DFT results

With r²SCAN+rVV10, we obtain for a (114) slab of tetragonal Cu$_{4}$TiTe$_{4}$ in I$\bar{4}$2m (remark: may be polar) a surface formation energy of 0.69 J/m².
Calculations on the (010) surface of Sc2Rh3Ge5 in Cmc21 with DFT (r2SCAN) yield a surface formation energy of 1.09 J/m².
With r²SCAN+rVV10, we obtain for a (011) slab of orthorhombic Cs$_{2}$PtTe$_{2}$ in Immm a surface formation energy of 0.29 J/m².
Calculations on the (0001) surface of Y5N4 in P-3m1 with DFT (LDA) yield a surface formation energy of 1.15 J/m².